Simulation summary

* anatase TiO₂ co-doped with 1 Mg and 2 Sb on Ti sites per 16 formula units, stress-free C2 structure, lowest-energy arrangement identified: r2SCAN+rVV10 (remark: not checked against measurements) largest displacement of O from its ideal site 0.11 Å